Calculated properties

[r²SCAN] interfacial B at coincident W(001)/TiN(001), site of lowest segregation energy, one solute atom per 0.80 nm², near-coincidence match of 8:9 surface cells, in-plane rotation 45°, misfit accommodated by straining TiN -0.2% and -0.2% (remark: an idealized interface, with no sites tried inside the TiN): shortest B-N distance from the solute = 1.47 Å, Bader charge of the B solute = -0.05 e, Voronoi volume of the B solute = 9.8 Å³
[r²SCAN] B on the Si site at the coincidence interface between tetragonal WSi2(110) and N-terminated TiN(111), site of lowest segregation energy, one solute atom per 0.71 nm², near-coincidence match of 4:9 surface cells, in-plane rotation 0.2°, misfit accommodated by straining TiN 1.2% and 0.4% (remark: an idealized interface, with no sites tried inside the TiN): shortest B-N distance from the solute = 1.35 Å, Bader charge of the B solute = 0.86 e, Hirshfeld magnetic moment of the B solute = 0.00 μB, Voronoi volume of the B solute = 16.5 Å³